MnKS2 (C2/c) was studied in HSEsol, where its calculated energy band gap equals 0.65 eV.